Computed values

HfZr5Al6 (Ima2, orthorhombic) (far configuration) was studied in HSE06 hybrid DFT, where its electronic DOS in a window of about ±0.4 eV centered on the Fermi energy equals 0.518 states/eV per atom.
Within DFT (PBEsol), Sc_Ta (site 1 of 3) in Hf3Ta4NbC8 (P2/m, monoclinic) (substituted fraction x = 1/8) is found to have an electronic DOS in a window of about ±0.4 eV centered on the Fermi energy of 0.258 states/eV per atom.
Within HSE06 hybrid DFT, Au_Pt in L12 Pt3Sn (with 8.33% gold) is found to have an electronic DOS in a window of about ±0.4 eV centered on the Fermi energy of 0.195 states/eV per atom.
Cl_O (site 3 of 3) in LaO2 (P-1, triclinic) (substituted fraction x = 1/18) was studied in HSE06 hybrid DFT (remark: doubtful: the cell isn't fully relaxed), where its electronic DOS in a window of about ±0.4 eV centered on the Fermi energy equals 0.196 states/eV per atom.
Within HISS, Y_La in CaLa2Pd3 (P4/mmm, tetragonal) (substituted fraction x = 1/8) is found to have an electronic DOS in a window of about ±0.4 eV centered on the Fermi energy of 0.486 states/eV per atom.
Ti5Al2C3 MAX phase was studied in DFT (PBEsol), where its electronic DOS in a window of about ±0.4 eV centered on the Fermi energy equals 0.352 states/eV per atom.
AgCu7 (P2/m, monoclinic) was studied in BEEF-vdW, where its electronic DOS in a window of about ±0.4 eV centered on the Fermi energy equals 0.283 states/eV per atom.
Within OFR2, LaZnGa3 (P-1, triclinic) is found to have an electronic DOS in a window of about ±0.4 eV centered on the Fermi energy of 0.321 states/eV per atom.
NbS (P-3m1, trigonal) was studied in DFT (PBEsol), where its electronic DOS in a window of about ±0.4 eV centered on the Fermi energy equals 0.608 states/eV per atom.
Within HSE06 hybrid DFT, a neutral Al-on-Pt antisite (10-fold site) in CaPt4Al6 (P-6m2) (66-atom cell) is found to have an electronic DOS in a window of about ±0.4 eV centered on the Fermi energy of 0.287 states/eV per atom.
Within LDA (VWN), Ta_Mo^× (site 3 of 5) in TaMo10 (C2/m, monoclinic) (33-atom host supercell) is found to have an electronic DOS in a window of about ±0.4 eV centered on the Fermi energy of 0.580 states/eV per atom.
La2NiIn10 (I4/mmm) was studied in HSE06 hybrid DFT (remark: doubtful), where its electronic DOS in a window of about ±0.4 eV centered on the Fermi energy equals 0.357 states/eV per atom.
SrRhGe2Si (I4mm, tetragonal) was studied in r²SCAN+D3(BJ), where its electronic DOS in a window of about ±0.4 eV centered on the Fermi energy equals 0.356 states/eV per atom.
Within r²SCAN+rVV10, Ge substituting for Al (site 2 of 2) in AgCu15Al4 (P4/mmm) (12.5% Ge) is found to have an electronic DOS in a window of about ±0.4 eV centered on the Fermi energy of 0.267 states/eV per atom.
Re substituting for Al (site 2 of 2) in D022 VAl3 (I4/mmm) (1 in 27) was studied in LAK, where its electronic DOS in a window of about ±0.4 eV centered on the Fermi energy equals 0.390 states/eV per atom.
Ge3Bi2Te6 (Cm, monoclinic) was studied in DFT-LDA, where its electronic DOS in a window of about ±0.4 eV centered on the Fermi energy equals 0.266 states/eV per atom.